r2SCAN+rVV10 gives hexagonal InN (0001)A with a trigonal SnS2 (0001) overlayer an interface separation energy of 1.06 J/m^2 and a minimum atom–atom distance between film and substrate of 1.57 Å.

r2SCAN+rVV10 predicts that hexagonal Ta2GaC (0001) with a rutile RuO2 (101) overlayer has an interface separation energy of 5.35 J/m^2, a minimum atom–atom distance between film and substrate of 2.00 Å and a contact potential difference Φ(RuO2) − Φ(Ta2GaC) of 0.227 eV.

r2SCAN+rVV10 gives trigonal Te (10-10) with a cubic ZnS (110) overlayer an interface separation energy of 0.219 J/m^2, a minimum atom–atom distance between film and substrate of 2.89 Å and an interface dipole potential step ΔV of 0.462 eV.

r2SCAN+rVV10 predicts that β′-NbRu (101) with a tetragonal CrO2 (100) overlayer has an interface separation energy of 4.76 J/m^2, a minimum atom–atom distance between film and substrate of 2.09 Å and a contact potential difference Φ(CrO2) − Φ(NbRu) of 1.94 eV.

r2SCAN+rVV10 gives fcc Ni (111) with a cubic Ir (111) overlayer an interface separation energy of 4.87 J/m^2, a minimum atom–atom distance between film and substrate of 2.37 Å and a contact potential difference Φ(Ir) − Φ(Ni) of 0.552 eV.

r2SCAN+rVV10 predicts that orthorhombic YF3 (010) with a cubic BaF2 (110) overlayer, coincidence cell 2 has an interface separation energy of 0.509 J/m^2, a minimum atom–atom distance between film and substrate of 2.13 Å and an interface dipole potential step ΔV of -1.83 eV.

r2SCAN+rVV10 gives monoclinic HfZrO4 (001) [ferroelectric hafnia (100)] with a SiO2 (110) (I-42d) overlayer an interface separation energy of 3.20 J/m^2, a minimum atom–atom distance between film and substrate of 1.64 Å and an interface dipole potential step ΔV of 1.35 eV.

r2SCAN+rVV10 predicts that orthorhombic MoO3 (100) with a TiSi2 (111) (Fddd) overlayer (remark: this method failed a lab check: work of separation) has an interface separation energy of 1.15 J/m^2.

r2SCAN+rVV10 predicts that Fm-3m Al(100) on Pnma SrZrO3(010), fit 3 (remark: this method failed a lab check: work of separation) has an interface separation energy of 1.27 J/m^2.

r2SCAN+rVV10 gives P42/mnm TiO2(110) on Imma SiB3(100) an interface separation energy of 2.83 J/m^2, a minimum atom–atom distance between film and substrate of 1.43 Å and an interface dipole potential step ΔV of -0.565 eV.

r2SCAN+rVV10 predicts that trigonal PtS2 (0001) with a cubic LiCl (100) overlayer has an interface separation energy of 0.227 J/m^2, a minimum atom–atom distance between film and substrate of 3.19 Å and an interface dipole potential step ΔV of -0.124 eV.

r2SCAN+rVV10 gives orthorhombic GeAsSe (001) with a tetragonal WO3 (001) overlayer an interface separation energy of 0.225 J/m^2, a minimum atom–atom distance between film and substrate of 2.99 Å and an interface dipole potential step ΔV of 0.656 eV.

r2SCAN+rVV10 predicts that cubic PtAl (100) with a fcc Cu (100) overlayer has an interface separation energy of 3.11 J/m^2, a minimum atom–atom distance between film and substrate of 2.43 Å and a contact potential difference Φ(Cu) − Φ(PtAl) of 0.154 eV.

r2SCAN+rVV10 gives cubic CaO (100) with an AuCu3-type TmIn3 (100) overlayer (remark: this method failed a lab check: work of separation) an interface separation energy of 0.761 J/m^2.

r2SCAN+rVV10 gives orthorhombic Sr2Nb2O7 (010) with an orthorhombic LaGaO3 (100) overlayer an interface separation energy of 1.33 J/m^2, a minimum atom–atom distance between film and substrate of 2.36 Å and an interface dipole potential step ΔV of 0.590 eV.

r2SCAN+rVV10 gives hexagonal MoTe2 (0001) with a trigonal AlPO4 (0001) overlayer an interface separation energy of 0.389 J/m^2, a minimum atom–atom distance between film and substrate of 2.83 Å and an interface dipole potential step ΔV of 0.908 eV.

r2SCAN+rVV10 gives rhombohedral ZrCl2 (0001) with a fluorite CaF2 (111) overlayer, coincidence cell 2 an interface separation energy of 0.213 J/m^2, a minimum atom–atom distance between film and substrate of 3.02 Å and an interface dipole potential step ΔV of 0.223 eV.

r2SCAN+rVV10 gives rhombohedral LaAlO3 (10-14) with an orthorhombic La3TaO7 (001) overlayer an interface separation energy of 1.82 J/m^2, a minimum atom–atom distance between film and substrate of 1.86 Å and an interface dipole potential step ΔV of -0.180 eV.

r2SCAN+rVV10 gives hexagonal BeO (10-10) with a fcc Pt (100) overlayer, coincidence cell 4 (remark: this method failed a lab check: work of separation) an interface separation energy of 1.40 J/m^2.

r2SCAN+rVV10 gives ferroelectric orthorhombic HfO2 (100) with a SiO2 (001) (P4_12_12) overlayer an interface separation energy of 3.21 J/m^2, a minimum atom–atom distance between film and substrate of 1.64 Å and an interface dipole potential step ΔV of 1.33 eV.

r2SCAN+rVV10 gives R-3m PtCoO2(0001) on Fm-3m SrTe(100) (remark: this method failed a lab check: work of separation) an interface separation energy of 2.32 J/m^2.

r2SCAN+rVV10 predicts that the Sb (0001)/Mo-terminated MoC (0001) interface has a work of interfacial separation per unit area of 1.74 J/m^2, an interfacial work of adhesion (bounded above by 2γ of the metal) of 0.601 J/m^2, an equilibrium wetting angle θ_eq of 0 degrees and a metal–substrate distance of 2.38 Å.

r2SCAN+rVV10 predicts that P63/mmc BN(0001) on I4/mmm Ba2SnO4(001) has an interface separation energy of 0.408 J/m^2, a minimum atom–atom distance between film and substrate of 2.99 Å and an interface dipole potential step ΔV of 0.00134 eV.

r2SCAN+rVV10 predicts that orthorhombic Sr2Nb2O7 (010) with a tetragonal HgCdTe2 (100) [zincblende (110)] overlayer has an interface separation energy of 0.227 J/m^2, a minimum atom–atom distance between film and substrate of 3.13 Å and an interface dipole potential step ΔV of -0.242 eV.